Crystal  Symmetry  Case  Functional  Remark  Result
C  Fd-3m  Ni on C's site, charge -2, spin 1, about C3v symmetry, nucleus: C with 4 C at 1.48 to 1.56 Å, 2.51 Å from the atom with the most spin, mean of 3 alike  DD-PBE0 on HSE06 geometries  -  A_iso(¹³C) 6.73 MHz; dipolar ¹³C hyperfine coupling constant T (A∥ = a_iso + 2T) 1.10 MHz; spin-up minus spin-down electron count in the atom's Voronoi cell 0.013 electrons
O vacancy with added NH near the interface of SiO2 on Si0.5Ge0.5(001) strained to Si  -  0.3 Å from interface 1 on the Si₀.₅Ge₀.₅ side  HSE06  one site in one model; a metastable level; the passivant doesn't stay bonded at the defect; its rebonding leaves an atom further out short of a bond; this method missed its lab check  (-1/-2) charge transition level above the VBM of Si₀.₅Ge₀.₅ 0.58 eV
the reaction MoO2(acac)2* → MoO2(CH3C(O)CHC(CH2)O)(acac)* + H* on Mo(321) precovered with 7.8 H per nm²  -  1.67 nm² cell, acac: acetylacetonate  rev-vdW-DF2  this method missed its lab check on clean surfaces' barriers; the barrier may be far too high, as the path may not begin at the reactant's lowest pose; further bonds break past the saddle  activation barrier relative to the adsorbed reactant 0.88 eV; apparent activation energy relative to the gas-phase reactant -5.52 eV
α-cristobalite SiO2(101) with 4.9 single silanols per nm²  -  reaction O-H* + Si(OEt)4 + H2O → O-Si(OEt)3* + EtOH + H2O (first ligand exchange), 1.63 nm² cell  HSE06-D3(BJ)//r²SCAN+rVV10 with a ωB97M-V cluster correction  not checked against measurements  E_coads of both molecules prior to reaction, negative for binding -2.06 eV; energy of reaction ΔEr (reactants and products both separated) -0.92 eV; reaction energy from isolated reactants to adsorbed products (before desorption) -2.00 eV; combined desorption energy of both gaseous products 1.08 eV
(0001)-oriented wurtzite Al₀.₆₇Sc₀.₃₃N between shorted (111)-oriented platinum electrodes  -  8 cation planes thick, ordered alloy with zigzag chains of the rarer cation, fcc Pt strained to fit the film, single domain, with 1/3 O added for each outermost cation at its top interface  TASK on r²SCAN+rVV10 geometries  not checked against measurements; an interface reacted; such voltages were far off in lab checks, mostly with the wrong sign  Vbi at D = 0 (top electron barrier minus bottom) -0.82 V
interstitial F at the Σ5 (310)[001] symmetric tilt grain boundary in rock-salt TiN  -  areal solute density 1/0.57 nm⁻²  r2SCAN  not checked against measurements  change in Griffith work of interfacial separation per solute atom (Rice-Wang, negative if embrittling), solute at the energetically preferred site on either fracture surface -2.36 eV; Δ(2γ_int), solute at its most stable site on either fracture surface -0.67 J/m^2; surface segregation energy from an interstitial site in bulk TiN, solute at its most stable site on either fracture surface (negative if bound) -7.75 eV
amorphous oxide with a metal composition of In:Ga:Zn = 2:3:1  -  O atom (bonded to 3 In and 1 Zn; 3.14 Å from the defect) at an O vacancy (charge +2; the missing O was bonded to 1 In and 2 Ga; nearest metals Ga at 2.4 Å, In at 2.5 Å, Ga at 3.4 Å, In at 3.4 Å and Ga at 3.4 Å)  HSE06 on r²SCAN geometries  such values missed their lab check; a learned potential made the glass; includes a lasting rearrangement of the glass  ¹⁷O quadrupolar coupling constant C_Q -3.19 MHz
the gas-phase dissociation Zr(NMe2)3(SMe) → Zr(NMe2)2(SMe) + NMe2  -  -  ωB97M-V//ωB97X-D3(BJ)  not checked against measurements  ΔE_diss(0 K) 3.86 eV
AsH3 adsorbed on GaN(0001), with NH2 on three in four of the top Ga atoms and NH3 on the rest  -  coverage 0.95 per nm², intact  RPBE-D3//r²SCAN+rVV10  not checked against measurements; the slab has an unscreened polarization field  binding energy to the surface (negative if bound) -0.22 eV
Ca-substituted Pbca HfO₂ (antipolar orthorhombic), Ca/(all cations) = 6.25%, compensating O vacancy site fraction = 3.12%  -  in-plane lattice fixed to the polar phase's (111) plane at -2% biaxial strain, most stable orientation of this phase, one Hf₃₀Ca₂O₆₂ special quasirandom structure  r2SCAN  not checked against measurements  min(apc, bpc, cpc) 4.989 Å; intermediate edge length of the pseudocubic cell 5.080 Å; longest pseudocubic axis 5.217 Å
amorphous In-Ga-Zn oxide (In:Ga:Zn = 2:1:2)  -  In atom (neighbours O at 2.16, 2.22, 2.27 and 2.30 Å; nearest metal In at 3.10 Å; 3.08 Å from the defect) with the most spin in its sphere at an O vacancy holding one H (charge 0; as H on metal; the missing O was bonded to 1 In and 3 Zn; nearest metals Zn at 1.8 Å, Zn at 2.3 Å, Zn at 2.3 Å, In at 3.1 Å and Zn at 3.6 Å)  HSE06 on r²SCAN geometries  a learned potential made the glass; this form is never the stable one in HSE06  integrated s spin density within the atom's PAW sphere 0.205 electrons; p component of the local spin magnetization in the PAW sphere 0.086 electrons; d spin density integrated over the atom's PAW sphere 0.002 electrons
Si  -  silicon-antimony pair (Siᵢ–Sb_Si), total spin moment of 1 μB in the 0 charge state and 0 μB in the -1 charge state  r2SCAN  it has rearranged away from the named sites; such energies were too low in their lab check  Eem^vert (e⁻ capture, initial q = 0) 0.17 eV; vertical photoionization energy for electron emission from charge state -1 0.24 eV; vertical photoluminescence energy for hole capture at charge -1 0.53 eV; Franck-Condon photoionization energy for hole release from charge 0 0.60 eV
cubic HfN  Fm3̄m  palladium diffusion by exchange with a vacancy, substitutional on the Hf site, paired with V_Hf  r2SCAN  -  Bader charge of Pd in the lowest-energy configuration 0.06 e; magnetic moment of the palladium atom in the minimum-energy configuration 0 Bohr magnetons; relaxation volume in the lowest-energy state 1.9 Å3; shortest Pd-N distance in the lowest-energy state 2.06 Å
NiSi2  Fm-3m  free-standing 1.24 nm thick (111) film, 12 atomic layers, both faces Si-terminated and cut 0.78 Å above the next Ni layer, with 8 N atoms/nm² adsorbed in an ordered layer on the top face, 300 K, current along [10-1]  RPBE on rescaled r²SCAN geometries  not checked against measurements  ballistic conductance normalised to width 5.92 G₀/nm; Sharvin conductance per unit cross section GSh/A 0.362 ×10¹⁵ S/m²; ballistic G/A as a fraction of the bulk value 0.609; conductivity relative to bulk at the same constant relaxation time 0.398; ballistic conductance normalised by that of the bare film for the same transport direction 0.643
As_Ga near the Al₂O₃/cation-terminated In₀.₅Ga₀.₅As(001) interface  -  9.3 Å into the In0.5Ga0.5As from interface 2, the lower cation-terminated (001) face of In0.5Ga0.5As against Al2O3, at a site bonded to 4 As  HSE06  one site in one model; this method missed its lab check  defect level (+1/0) above EV of a-Al₂O₃ 2.33 eV; separation between the amorphous Al₂O₃ conduction-band edge and the +1/0 trap level, EC − Et 3.11 eV
Cl/TiC(100) (single adatom, bare surface)  -  -  transition-state theory on rev-vdW-DF2 with r²SCAN+rVV10's prefactor  the same calculation in r2SCAN+rVV10 missed its lab check on barriers  adatom hop rate per path along the easy diffusion direction at 25 °C 1.6e+09 s⁻¹; adatom hop rate per path along the easy diffusion direction at 100 °C 6.8e+09 s⁻¹; adatom hop rate per path along the easy diffusion direction at 250 °C 3.5e+10 s⁻¹; adatom hop rate per path along the easy diffusion direction at 400 °C 8.6e+10 s⁻¹
the reaction NiCl2* → NiCl* + Cl* on Ni/Si-terminated NiSi(111) precovered with 5.2 CH3 per nm²  -  1.16 nm² cell  optB88-vdW//rev-vdW-DF2  this method puts whole depositions too far uphill; the layer rearranges into a higher form than its reference, and a lower one may exist; it may split as it lands  reaction energy relative to isolated adsorbed species, without coadsorbate interactions -0.22 eV
Ga_Si defect near the interface of SiO₂ with the polar faces of Al₀.₂₅Ga₀.₇₅N  -  2.3 Å into the amorphous SiO2 from interface 1, the metal face, (0001), of Al0.25Ga0.75N against SiO2, at a site bonded to 4 O, Fermi level at the VBM of Al0.25Ga0.75N, against α-Ga and Si  HISS  one site in one model; not converged with the cell's size; a hybrid's energy for a metal is a doubtful reference; not checked against measurements  formation energy of the +1 charge state 4.78 eV
clean monoclinic HfO₂(1̄11) slab  -  C atom (bonded to 3 H and N; C-N 1.43 Å) of intact adsorbed Ta(NMe2)5, surface coverage 0.76 nm⁻²  PBEsol ΔSCF on r²SCAN+rVV10 geometries  its lab check passed, but had no case like this; partly dissociated, with a bond stretched by over 18%  EB(C 1s) (adsorbate-free surface E_vac = 0, calibrated to one experimental line) 290.80 eV
polar orthorhombic Hf₀.₅Zr₀.₅O₂ (Pca2₁) with N on 3.12% of anion sites, charge-compensated by vacancies on 1.56% of O sites  -  biaxially strained (-2%) (111) film, one Hf₁₆Zr₁₆O₆₁N₂ special quasi-random supercell, monodomain state, direction 1 the long axis and direction 3 the polar axis, with P measured from fluorite  PBEsol  not checked against measurements  elastic constant C11 413 GPa; elastic constant C22 397 GPa; elastic constant C33 396 GPa; elastic constant C23 143 GPa; elastic constant C13 140 GPa; elastic constant C12 177 GPa
hydroxylated β-Ga2O3(010), with 5.8 terminal OH and 5.8 bridging OH per nm²  -  C atom (in C8H24N4Ta; bonded to 3 H and N; one of 8 alike) of the adsorbed product of the step O-H* + Ta(NMe2)5 → O-Ta(NMe2)4* + HNMe2, coverage 0.73 per nm²  r²SCAN on r²SCAN+rVV10 geometries  the product may have lower forms  Bader atomic charge q(C) in the electronic ground state 0.37 e; Q_Bader of C (final state, incl. core-hole charge) -0.73 e; ΔN_Bader of the adsorbate (core-hole state minus ground state, overestimates charge transfer) 0.11; peak-to-peak variation of the initial-state carbon 1s shift among like atoms 0.32 eV
gaseous W(CO)4(thf)⁺  -  doublet, cation of: tetracarbonyl(tetrahydrofuran)tungsten  ωB97X-D3(BJ)  -  Hirshfeld partial charge on tungsten 0.31 e; least positive Hirshfeld partial charge among the CO ligands 0.06 e; maximum Hirshfeld ligand charge q_max(CO) 0.07 e; Hirshfeld fragment charge, THF 0.43 e; Hirshfeld atomic spin population of tungsten 0.62; minimum Hirshfeld spin population on a single CO ligand 0.01
an O vacancy with added H near the interface of Al2O3 on GaN(0001)  -  1.1 Å into the amorphous Al2O3 from interface 1, the Ga face, (0001), of GaN against Al2O3  TASK  one site in one model; includes a wider rearrangement of the stack; its depth differs with its charge; the same calculation in HSE06 missed its lab check  (+1/-1) charge transition level above the VBM of GaN 2.95 eV
H-decorated N dangling bond with two Si neighbours near the interface of Si₃N₄ on the polar surfaces of Al₀.₂₅Ga₀.₇₅N  -  Al₀.₂₅Ga₀.₇₅N(0001̄)/a-Si₃N₄, N face, interface 2, distance 1.8 Å into a-Si₃N₄  HSE06  one site in one model; a lower structure may be missing; not checked against measurements  ΔE(passivation) with H₂ molecules as the source or sink of atoms, for εF at midgap in Al₀.₂₅Ga₀.₇₅N (negative values exothermic) -2.25 eV
a-InGaO (In:Ga = 2:1)  -  Ga atom (bonded to 4 O at 1.85 to 1.91 Å), quenched structure 5, no defects  LAK on r²SCAN geometries  such values missed their lab check; a learned potential made the glass  C_Q (e²qQ/h) of ⁷¹Ga -16.6 MHz
α-quartz GeO₂  P3₁21  magnesium incorporated on the germanium sublattice (MgGe), total spin moment of 1 μB in the +1 charge state and 0 μB in the 0 charge state  r²SCAN + one-dimensional multiphonon theory with HSE06 coupling  it has rearranged away from the named sites; the same atoms are lower as another defect; from an extrapolated curve; such values missed their lab check badly, and real capture can be far faster  hole trapping cross-section at room temperature, direct multiphonon mechanism, trap charge 0 before capture 2.4e-15 cm²
tetragonal SrTiO₃  I4/mcm  magnesium-fluorine pair (MgTi–FO), charge 0, spin 1/2, on the O site with 4 Sr and 2 Ti at a mean 2.49 Å, about C1 symmetry, nucleus: Sr with 11 O at 2.61 to 2.92 Å and 1 F at 2.97 Å, 2.72 Å from the atom with the most spin  PBEsol on HSE06 geometries  this charge is never the stable one; some of the distortion may be the host's own  electric quadrupole coupling constant of strontium-87 -9.29 MHz; spin-up minus spin-down electron count in the atom's Voronoi cell -0.001 electrons
amorphous oxide with a metal composition of In:Ga:Zn = 5:1:6  -  In atom (bonded to 6 O at 2.14 to 2.32 Å), quenched structure 5, no defects  LAK on r²SCAN geometries  such values missed their lab check, which had only other elements; a learned potential made the glass  ¹¹⁵In quadrupolar coupling constant C_Q 159 MHz
orthorhombic Mo₂C  Pbcn  palladium incorporated on the carbon sublattice (PdC)  RPBE on r²SCAN geometries  not checked against measurements  solution energy of Pd relative to bulk Pd and diamond 5.43 eV
a-InZnO (In:Zn = 1:2)  -  O atom (bonded to 1 In and 3 Zn; 3.32 Å from the defect) at an O vacancy with one H 2.6 Å away (charge -1; as H on metal; the missing O was bonded to 2 In and 1 Zn; the metals nearest to the vacant site are Zn at 1.7 Å, In at 1.7 Å, In at 1.9 Å, In at 3.2 Å and Zn at 3.7 Å)  LAK on r²SCAN geometries  such values missed their lab check; a learned potential made the glass; metals trap two of the electrons, and in HSE06 such forms are almost never as stable as charge +1  ¹⁷O quadrupolar coupling constant C_Q -2.72 MHz
amorphous Ga-Zn oxide (Ga:Zn = 1:1)  -  Zn atom (bonded to 4 O at 1.91 to 1.98 Å), defect-free, quenched sample 8  LAK on r²SCAN geometries  such values missed their lab check; a learned potential made the glass  ⁶⁷Zn NQCC (C_Q) 12.0 MHz
oxidative attack of aqueous HO₂⁻ on the Ga–P bond of the Ga(OH)₂(H₂O)–PH₂ cluster model of GaP  -  3 additional explicit water molecules, 1 M etchant, stepwise oxidation  ωB97M-V/C-PCM//B3LYP-D4  this method missed its lab check; the change with temperature is unreliable; probably too high, as this functional overestimates saddles with a long O-O bond; the metal has fewer neighbors than in many solids, so may react far more easily than its film; the metal may hold too few waters; ωB97M-V's barriers on metals are below measured ones  log10 of the pseudo-first-order Eyring rate constant per bond in s⁻¹ at 80 °C and 1 mol/L etchant -5.0